Relaxed structures from a DFT study of Al on Si's site near the interface of Si3N4 on the polar faces of Al0.25Ga0.75N

They can include metastable forms and reference structures, such as a clean host or a free molecule. Learned potentials proposed many of the starting structures, and made any amorphous part.

A periodic cell (Al41Ga110H42N292Si99, net moment 1 μB), relaxed in HSE06:
584
Lattice="11.0371 11.4701 0 -11.9201 11.4701 0 -0.3003 -0.2072 23.7841" pbc="T T T"
H -4.184 10.316 0.018
H 7.302 10.314 0.017
N 0.041 6.637 0.528
N -1.724 12.675 0.478
N 9.758 12.676 0.47
N -0.403 18.106 0.535
N -2.303 4.414 0.675
N -2.749 15.884 0.679
N 0.753 3.527 0.831
N 2.124 8.903 0.843
N -0.916 9.686 0.825
N -7.174 11.078 0.767
N 4.306 11.076 0.77
N -4.928 13.452 0.798
N 6.551 13.454 0.798
N -8.087 14.187 0.828
N 3.391 14.189 0.836
N 0.308 14.998 0.84
N -5.83 16.499 0.763
N 5.654 16.502 0.772
N 1.682 20.372 0.846
N -1.357 21.154 0.827
N -3.172 7.376 0.918
N -6.234 8.044 0.916
N 5.246 8.044 0.912
N -3.614 18.845 0.92
N 3.101 5.809 0.958
N -4.008 10.422 1.005
N 7.473 10.423 1.004
N -10.283 11.888 0.954
N 1.195 11.89 0.954
N 2.66 17.279 0.962
Ga -3.181 13.974 1.249
Ga 8.303 13.972 1.243
Ga -1.337 7.862 1.332
Al -2.229 10.971 1.321
Al 9.253 10.973 1.318
Ga -1.78 19.332 1.337
Al 0.407 1.682 1.353
Ga -0.525 4.875 1.391
Ga -3.64 5.578 1.447
Ga 1.789 7.053 1.372
Al 0.839 10.193 1.422
Ga -5.382 11.746 1.422
Ga 6.099 11.747 1.421
Ga -8.557 12.366 1.433
Ga 2.921 12.366 1.435
Al -0.035 13.152 1.359
Ga -6.233 14.663 1.396
Ga 5.248 14.664 1.399
Ga -0.971 16.347 1.397
Ga -4.088 17.047 1.444
Ga 1.347 18.523 1.376
Al 0.398 21.662 1.423
Ga 2.581 4.097 1.454
Al 4.764 6.27 1.452
Ga -4.491 8.633 1.546
Ga 6.989 8.634 1.544
Ga -7.577 9.332 1.496
Ga 3.902 9.33 1.494
Ga 2.138 15.569 1.462
Al 4.322 17.742 1.458
N -2.252 10.938 3.235
N 9.229 10.938 3.234
N 0.358 1.757 3.269
N -2.686 2.517 3.25
N -0.515 4.847 3.303
N -1.377 7.842 3.29
N 0.861 10.077 3.327
N -0.084 13.227 3.272
N -3.128 13.987 3.253
N -0.957 16.318 3.31
N -1.817 19.312 3.295
N 0.42 21.546 3.329
N 2.575 4.053 3.399
N -3.651 5.548 3.368
N -6.652 6.329 3.377
N 4.828 6.328 3.37
N 1.732 7.112 3.366
N -7.581 9.321 3.42
N 3.899 9.321 3.417
N -5.393 11.675 3.369
N 6.087 11.676 3.367
N -8.426 12.425 3.379
N 3.053 12.426 3.38
N -6.258 14.791 3.354
N 5.221 14.792 3.357
N 2.133 15.526 3.406
N -4.094 17.017 3.366
N 1.291 18.582 3.372
N -4.53 8.614 3.452
N 6.95 8.614 3.45
Al 3.042 5.827 3.914
Ga -0.933 9.648 3.93
Ga -10.233 11.918 3.915
Ga 1.245 11.917 3.916
Ga -1.823 12.712 3.942
Ga 9.657 12.713 3.94
Ga -4.922 13.482 3.93
Ga 6.557 13.483 3.927
Al 2.6 17.299 3.924
Ga -1.373 21.118 3.932
Ga 0.803 3.521 3.961
Ga -2.275 4.287 3.95
Ga -0.035 6.608 3.988
Ga -3.148 7.343 3.98
Al -6.262 8.079 4.017
Al 5.217 8.077 4.011
Al 2.139 8.853 3.993
Ga -4.026 10.435 3.972
Ga 7.455 10.435 3.969
Ga -7.133 11.143 4.035
Ga 4.346 11.143 4.03
Ga -8.016 14.224 3.986
Ga 3.462 14.226 3.988
Ga 0.361 14.991 3.967
Ga -2.718 15.756 3.955
Al -5.831 16.524 3.974
Al 5.648 16.526 3.976
Ga -0.474 18.078 3.995
Ga -3.589 18.811 3.979
Al 1.698 20.324 3.998
N 3.001 5.837 5.839
N -1.382 1.225 5.892
N 0.775 3.541 5.915
N -2.227 4.297 5.899
N -0.034 6.555 5.935
N -3.144 7.358 5.914
N -6.285 8.126 5.895
N 5.196 8.124 5.887
N -9.314 8.848 5.898
N 2.165 8.847 5.892
N -0.946 9.649 5.877
N -4.056 10.452 5.92
N 7.424 10.452 5.919
N -10.226 11.928 5.888
N 1.253 11.929 5.888
N -1.823 12.694 5.891
N -4.93 13.424 5.901
N 6.547 13.426 5.899
N -8.023 14.216 5.926
N 3.454 14.219 5.929
N 0.333 15.011 5.92
N -2.667 15.765 5.904
N -5.811 16.508 5.857
N 5.666 16.51 5.861
N 2.558 17.31 5.85
N -0.472 18.025 5.944
N -3.583 18.826 5.913
N -1.385 21.118 5.882
N -7.109 11.126 5.984
N 4.371 11.127 5.978
Ga -2.716 2.496 6.512
Ga 2.57 4.047 6.517
Al -0.496 4.798 6.521
Ga -3.604 5.556 6.499
Ga -6.704 6.318 6.517
Ga 4.774 6.314 6.51
Al 1.722 7.085 6.478
Ga -1.366 7.872 6.533
Ga -4.502 8.644 6.51
Ga 6.977 8.64 6.502
Al -7.583 9.362 6.524
Al 3.898 9.36 6.512
Ga -10.646 10.143 6.546
Ga 0.829 10.142 6.541
Ga -2.269 10.915 6.546
Ga 9.212 10.914 6.543
Al -5.371 11.68 6.535
Al 6.107 11.68 6.529
Ga -3.157 13.962 6.52
Ga -6.25 14.723 6.533
Ga 5.228 14.726 6.533
Ga 2.127 15.518 6.524
Al -0.937 16.267 6.527
Ga -4.046 17.023 6.499
Al 1.281 18.561 6.493
Ga -1.806 19.34 6.534
Ga 0.386 1.735 6.553
Ga -8.466 12.431 6.562
Ga 3.014 12.431 6.556
Ga -0.059 13.204 6.556
N -0.489 4.783 8.416
N -3.652 5.549 8.434
N 1.725 7.076 8.362
N 6.949 8.62 8.445
N -7.556 9.323 8.413
N 3.93 9.322 8.398
N -5.382 11.681 8.437
N 6.097 11.681 8.434
N -0.927 16.253 8.423
N -4.091 17.016 8.433
N 1.285 18.559 8.383
N 0.415 1.695 8.522
N -2.723 2.497 8.454
N 2.612 3.998 8.476
N -6.653 6.31 8.477
N 4.828 6.307 8.467
N -1.374 7.907 8.472
N -4.532 8.624 8.452
N -10.633 10.184 8.517
N 0.843 10.181 8.507
N -2.27 10.913 8.492
N 9.211 10.909 8.494
N -8.498 12.465 8.521
N 2.987 12.465 8.515
N -0.027 13.164 8.524
N -3.159 13.961 8.462
N -6.287 14.746 8.489
N 5.19 14.75 8.492
N 2.168 15.471 8.485
N -1.813 19.374 8.475
Ga -2.281 4.306 9.028
Ga -0.04 6.598 9.018
Ga -3.164 7.357 9.018
Al -6.255 8.086 9.03
Al 5.225 8.081 9.021
Ga -2.721 15.77 9.032
Al -5.813 16.494 9.048
Ga -0.479 18.066 9.027
Ga -3.605 18.823 9.014
Ga -1.391 1.231 9.106
Ga 0.844 3.51 9.126
Al -5.372 5.029 9.052
Ga 3.022 5.805 9.083
Ga 2.158 8.839 9.074
Ga -9.323 8.852 9.109
Ga -4.048 10.408 9.102
Ga 7.426 10.402 9.084
Ga -7.166 11.13 9.065
Ga 4.311 11.124 9.057
Al 1.278 11.915 9.145
Ga -1.83 12.692 9.131
Ga -4.937 13.46 9.1
Ga 6.539 13.463 9.091
Al -8.021 14.22 9.1
Al 3.456 14.22 9.101
Ga 0.4 14.974 9.133
Ga 2.58 17.278 9.092
Ga -0.927 9.695 9.198
Al -10.204 11.918 9.161
Ga -1.36 21.157 9.188
N -5.351 4.995 10.948
N -0.022 6.632 10.942
N -3.136 7.375 10.927
N -6.269 8.077 10.918
N 5.216 8.073 10.907
N -5.791 16.46 10.94
N -3.576 18.845 10.922
N -2.286 4.307 10.953
N 2.967 5.826 11.029
N 2.19 8.769 11.018
N 7.428 10.404 11.049
N -7.218 11.042 11
N 4.266 11.034 11
N -8.017 14.225 10.998
N 3.461 14.224 11.002
N -2.723 15.774 10.954
N 2.521 17.301 11.041
N -0.459 18.102 10.952
N -1.414 1.29 11.051
N 0.818 3.49 11.123
N -9.302 8.799 11.077
N -4.049 10.407 11.056
N -10.243 11.913 11.079
N 1.254 11.909 11.054
N -1.837 12.755 11.074
N -4.879 13.443 11.069
N 6.594 13.442 11.064
N 0.378 14.949 11.14
N -0.931 9.754 11.202
N -1.365 21.216 11.208
Ga -0.511 4.859 11.52
Ga -0.953 16.324 11.527
Al 0.353 1.702 11.641
Al -2.695 2.574 11.578
Ga -3.617 5.618 11.583
Ga -6.697 6.268 11.556
Ga 4.784 6.261 11.551
Ga -1.378 7.905 11.596
Ga -4.495 8.597 11.562
Ga 6.981 8.586 11.561
Al 3.917 9.247 11.582
Al -7.552 9.264 11.599
Ga -5.456 11.63 11.612
Ga 6.018 11.628 11.591
Al -0.072 13.147 11.635
Al -3.126 14.035 11.59
Ga -6.251 14.688 11.63
Ga 5.225 14.692 11.622
Ga -4.06 17.08 11.574
Ga -1.823 19.362 11.602
Al 1.669 7.058 11.655
Ga 9.13 11.021 11.746
Ga -8.453 12.427 11.703
Ga 3.028 12.417 11.695
Al 1.227 18.536 11.677
Ga 2.607 4.046 11.776
Ga 0.952 10.084 11.796
Ga 2.161 15.515 11.779
Ga -10.537 10.113 11.86
Ga -2.368 11.035 11.869
H 0.234 1.508 13.221
H -0.073 12.883 13.246
H -8.291 12.581 13.281
H 3.238 12.589 13.283
N -2.543 2.945 13.385
N -0.684 5.196 13.45
N 5.019 6.09 13.45
N -5.891 11.469 13.433
N 5.648 11.498 13.43
N -2.954 14.42 13.39
N -3.398 5.772 13.5
N -6.479 6.096 13.457
N 1.394 7.14 13.537
N -1.483 7.819 13.496
N -4.505 8.267 13.45
N 6.978 8.274 13.452
N 4.075 8.666 13.532
N -1.118 16.669 13.459
N -3.84 17.239 13.484
N -1.931 19.281 13.497
N -7.424 8.682 13.555
N 1.645 9.824 13.632
N 0.95 18.623 13.551
N 2.949 4.277 13.654
N -2.968 11.517 13.735
N -6.359 14.6 13.73
N 5.119 14.605 13.741
N 2.493 15.731 13.666
N -9.91 9.829 13.814
N 8.574 11.477 13.809
H -0.018 4.532 13.871
Si -2.326 4.565 13.929
H -7.208 9.621 13.931
H 4.277 9.605 13.91
Si -2.772 16.036 13.928
H -0.453 16.006 13.869
Si -3.082 7.416 14.003
Si -5.994 7.608 14.041
Si 5.488 7.602 14.033
H -5.388 14.845 13.951
H 6.088 14.866 13.951
Si -3.528 18.877 14.003
Si -0.211 6.835 14.103
Si -0.657 18.311 14.116
Si 2.379 8.372 14.249
Si -7.369 16.112 14.21
Si 4.093 16.119 14.212
H 0.454 2.65 14.306
H -0.029 14.116 14.284
Si 1.941 19.817 14.312
H 9.313 10.982 14.359
Si -4.516 11.192 14.435
Si 6.953 11.195 14.488
Si -6.307 12.808 14.464
Si 5.174 12.829 14.456
Si -3.094 13.128 14.501
Si 8.4 13.197 14.569
Al 0.864 10.616 14.944
N 0.555 3.392 15.008
N 0.1 14.812 15.024
Si 2.175 3.91 15.119
H -1.774 10.513 15.136
Si -10.58 10.606 15.108
N -4.676 12.857 15.146
Si 1.718 15.364 15.131
N 6.819 12.861 15.157
N -10.396 12.277 15.382
N -1.247 22.124 15.531
N -2.273 4.319 15.597
N -0.888 10.696 15.603
N 1.033 12.336 15.556
N -2.728 15.83 15.598
N 5.661 7.668 15.75
N -3.002 7.891 15.71
N -8.558 14.22 15.711
N 2.905 14.199 15.726
N -3.47 19.319 15.714
N -1.378 1.842 15.768
N -5.786 7.648 15.755
N -4.897 10.189 15.768
N 6.59 10.184 15.79
N -7.272 11.951 15.781
N 4.225 11.95 15.787
N -1.884 13.327 15.785
N -0.385 6.799 15.861
N -7.221 16.308 15.944
N 4.232 16.303 15.945
N -0.835 18.263 15.87
Si -0.859 3.463 16.023
N -8.673 8.04 16.006
N 2.768 8.134 15.986
Si -1.347 14.943 16.024
Si -0.096 0.811 16.134
Si -8.899 12.658 16.146
H -2.432 5.112 16.201
N 1.947 5.269 16.243
Si -0.635 12.339 16.244
Si 2.63 12.647 16.228
H -2.861 16.636 16.19
Si -4.45 8.609 16.279
Si 7.02 8.588 16.287
N 1.48 16.709 16.256
Si -1.666 7.592 16.744
Si -7.106 7.934 16.743
Si 4.337 7.955 16.732
N -10.195 10.022 16.747
Si -2.123 19.06 16.748
N 1.312 10.204 16.76
Si -6.208 10.874 16.76
Si 5.286 10.874 16.785
Si -7.389 14.819 16.839
H -5.513 13.529 16.914
H 5.963 13.541 16.928
Si 4.081 14.826 16.852
Si 3.438 5.398 17.049
Si 0.492 5.759 16.999
Si 0.029 17.221 17.01
Si 2.976 16.875 17.055
Si -0.807 21.672 17.149
Si -0.318 10.235 17.216
Si -8.968 9.164 17.443
Si 2.507 9.243 17.424
N -7.235 9.579 17.371
N 4.242 9.601 17.384
N -0.412 4.226 17.464
N -0.871 15.679 17.47
N -6.232 13.838 17.576
N 5.238 13.842 17.585
H -4.668 6.062 17.691
H -5.118 17.537 17.695
N -1.138 8.929 17.791
N -9.339 12.839 17.789
N -1.625 20.391 17.788
N -0.147 0.317 17.859
N -2.078 6.451 17.94
N 4.028 6.723 17.934
N -0.6 11.815 17.915
N 2.2 12.822 17.859
N -2.524 17.91 17.944
N 3.602 18.177 17.95
N -4.396 8.778 18.001
N 7.074 8.78 18.002
N -5.079 11.598 18.029
N 6.409 11.606 18.036
N 3.494 4.017 18.06
N 3.043 15.488 18.066
H -9.897 12.104 18.194
H 1.664 12.082 18.279
N 0.6 6.755 18.433
N 0.155 18.217 18.442
H -3.195 13.62 18.546
H 8.315 13.621 18.5
Si -3.548 6.007 18.645
Si -3.997 17.475 18.649
Si -4.123 10.368 18.728
Si 7.37 10.368 18.73
Si -9.251 14.213 18.794
Si 2.233 14.228 18.832
Si -1.415 3.9 18.902
Si -1.874 15.37 18.913
N -1.826 2.218 18.974
Si -6.019 12.76 19.002
Si 5.474 12.762 19.015
N -2.292 13.688 19.006
N -3.123 4.443 19.193
Si -0.91 6.521 19.225
N -9.373 8.85 19.182
N 2.092 8.876 19.159
N -3.575 15.913 19.198
Si -1.36 17.993 19.23
Si -1.113 0.693 19.274
Si -1.586 12.168 19.331
N -2.511 10.674 19.36
N 8.975 10.68 19.355
Si -1.375 9.305 19.497
Si -1.814 20.776 19.487
Si -4.982 8.133 19.564
Si 6.494 8.136 19.564
Si 4.264 6.293 19.657
Si 3.825 17.758 19.671
N 1.297 3.044 19.823
Si 1.601 7.284 19.769
N -6.943 11.417 19.807
N 4.537 11.432 19.812
N 0.841 14.511 19.831
Si 1.156 18.742 19.787
N -0.549 4.989 19.93
N -1 16.458 19.935
N -8.114 13.777 19.981
N 3.352 13.797 20.029
N -6.505 16.39 20.021
N 4.978 16.388 20.03
N 2.558 5.879 20.118
N -3.983 6.87 20.096
N -6.589 7.933 20.115
N 4.885 7.94 20.108
N 2.115 17.338 20.128
N -4.429 18.344 20.099
N -1.586 7.782 20.166
N -4.846 9.76 20.168
N 6.634 9.765 20.167
N -5.531 13.967 20.22
N 5.954 13.971 20.224
N -2.029 19.255 20.171
Si -4.373 4.073 20.292
Si -4.824 15.537 20.293
N -0.03 9.904 20.436
Si -9.761 10.071 20.419
Si 1.717 10.076 20.423
N -9.784 11.797 20.358
N 1.693 11.802 20.373
N -0.469 21.367 20.436
Si 1.125 4.672 20.465
Si 0.671 16.141 20.474
Si -6.699 9.751 20.648
Si 4.782 9.755 20.647
Si -7.033 14.851 20.607
Si 4.458 14.854 20.631
Si -8.151 12.213 20.651
Si 3.329 12.22 20.666
Si 1.128 1.609 20.903
Si 0.682 13.082 20.919
N -0.491 0.944 20.995
H -0.388 10.707 20.966
N -0.936 12.41 21.021
H -0.825 22.179 20.953
Si -2.791 7.38 21.318
H 0.145 8.23 21.343
Si -3.235 18.854 21.32
H -0.296 19.699 21.348
N 0.695 7.374 21.388
N 0.248 18.838 21.399
N -8.34 9.896 21.514
N 3.141 9.899 21.51
Si -4.222 10.098 21.767
Si 7.26 10.101 21.765
N -4.129 4.335 22.032
N -3.55 11.754 22.021
N 7.931 11.754 22.018
N -4.577 15.802 22.032
N 0.773 4.837 22.178
N -1.934 6.038 22.209
N -3.28 8.75 22.171
N 8.194 8.751 22.174
N 5.528 10.157 22.249
N 0.323 16.307 22.186
N -2.382 17.508 22.215
N -5.951 10.155 22.251
H -4.359 12.303 22.328
H 7.128 12.301 22.347
N -7.854 12.416 22.329
N 3.625 12.416 22.342
N -7.415 15.121 22.265
N 4.078 15.123 22.286
Si -1.667 1.261 22.376
N 1.667 2.304 22.391
N -1.369 3.041 22.38
H -6.009 6.148 22.401
H 5.458 6.144 22.393
Si -2.117 12.732 22.399
N 1.225 13.78 22.401
N -1.816 14.511 22.389
Si -0.167 6.247 22.489
Si -0.617 17.717 22.497
Si -2.519 4.412 22.687
Si -2.968 15.883 22.69
Si -7.429 10.833 22.802
Si 4.052 10.833 22.807
Si -6.161 16.225 22.793
Si 5.329 16.23 22.804
Si 0.369 3.357 22.892
Si -8.499 13.888 22.892
Si 2.982 13.892 22.901
Si -0.077 14.828 22.903
H 1.891 8.684 23.607
H -1.265 9.461 23.587
H 1.451 20.153 23.61
H -1.703 20.929 23.589
H -3.528 7.328 23.693
H -6.505 7.887 23.681
H 4.976 7.886 23.678
H -3.967 18.798 23.695
